Simulation summary

Within PBEsol, the band of the symmetric Ge-H stretch of GeH3 bonded to Ge (one mode per cell) at the reacting site after the step GeH4(g) → GeH3* + H* (at the two atoms of one dimer (bare Si and bare Ge)) on otherwise H-covered Si(001)-2×1 (2.4 nm² cell) (remark: not checked against measurements; the product may have lower forms) is found to have an absolute IR intensity A per cell (E-field perpendicular to the surface) of 27 km/mol.
Within LAK ΔSCF on r2SCAN geometries, a Zn atom (neighbours O at 1.95, 1.97, 1.98 and 2.03 Å; nearest metal Zn at 3.04 Å) in low-density amorphous InGaZnO4 (4.75 g/cm³) (pristine structure from quench run 3) (remark: not checked against measurements; a learned potential made the glass) is found to have a Zn 2p XPS binding energy shift vs. the mean over Zn atoms in the defect-free film of -0.03 eV.
Within r2SCAN+rVV10, Si2H6 adsorbed on bare Ta(110) (coverage 0.81 per nm², reacted: split into Si2H2 (on Ta) and 4 × H (on Ta), 4 Si-H bonds opened) (remark: some Bader basins are ill defined) is found to have a total Bader charge on the initial adsorbate atoms of -3.39 e.
the formation of the CI2⁺/O⁻ ion pair in electron collisions with free COI2 molecules was studied in CCSD(T)//ωB97X-D3(BJ) (remark: not checked against measurements), where its Eth (thermochemical, 0 K) equals 13.98 eV.
Within r2SCAN on r2SCAN+rVV10 geometries, the adsorbed product of the step O-SiMe3* + ZnEt2 → O-ZnEt* + SiMe3Et (earlier: SiMe3(NMe2) binds at O-H and loses NMe2 as HNMe2) on α-cristobalite SiO2(101) with 4.9 single silanols per nm² (coverage 0.61 per nm²) (remark: the product may have lower forms) is found to have a ΔE_vac relative to the adsorbate-free surface of -0.24 eV.
the electron-impact fragmentation of WH6 gas into a rearranged WH5⁺ cation and the atomic anion H⁻ was studied in CCSD(T)//ωB97X-D3(BJ) (remark: not checked against measurements), where its Eth (thermochemical, 0 K) equals 10.58 eV.
Within rev-vdW-DF2, CH2CHC(CCH)CHC on the (10-15) surface of ruthenium is found to have a shortest adsorbate-to-substrate C–Ru bond distance of 2.02 Å and a largest C-C bond length inside the adsorbate of 1.48 Å.
The point defect Mn_{Ga} in gallium mononitride (GaN) (defect conc. 1E20/cm³, zero charge, 4 unpaired e⁻) was studied in r2SCAN + T-matrix and Boltzmann transport (remark: this method missed its lab check; leaves out scattering by the defect's spin or reorientation), where its mean phonon relaxation rate due to defect scattering at 1 THz equals 0.23 ns⁻¹, its mean phonon relaxation rate due to defect scattering at 1.5 THz equals 1.2 ns⁻¹, its mean phonon relaxation rate due to defect scattering at 2 THz equals 4.3 ns⁻¹, its mean phonon relaxation rate due to defect scattering at 3 THz equals 27 ns⁻¹, its mean phonon relaxation rate due to defect scattering at 4 THz equals 55 ns⁻¹ and its mean phonon relaxation rate due to defect scattering at 6 THz equals 26 ns⁻¹.
the second transition state in the aqueous cleavage of the Si-O bond of SiF3-OGe(OH)3 (a cluster model of SiGe's oxide) by HF2⁻ (3 further explicit waters, etchant at 1 mol/L, associative path; at this point: Si-F forms and 4 H transfers) was studied in ωB97M-V/SMD//B3LYP-D4, where its Si–O(leaving group) Wiberg bond index equals 0.60, its q_IAO(central Si) equals 2.01 e, its IAO charge on the leaving O equals -0.96 e and its bond order (Wiberg) of the nascent Si–F bond equals 0.17.
Within ωB97M-V//ωB97X-D3(BJ), the gas-phase dissociative ionization e⁻ + Sn(hmds)2 → Sn(hmds)⁺ + hmds + 2 e⁻ (hmds: bis(trimethylsilyl)amido) (remark: not checked against measurements) is found to have an Eth (thermochemical, 0 K) of 9.12 eV.
dissociative electron ionisation of an isolated AlHF2 molecule into AlHF⁺, atomic fluorine and 2 outgoing electrons was studied in ωB97M-V//ωB97X-D3(BJ) (remark: not checked against measurements), where its Eth (thermochemical, 0 K) equals 14.41 eV.
Within r2SCAN-D4//PBE0-D3(BJ), the gas-phase reaction InCl2(O2CH) → InHCl2 + CO2 (remark: not checked against measurements) is found to have a ΔH(298 K) of reaction of 69.5 kJ mol⁻¹.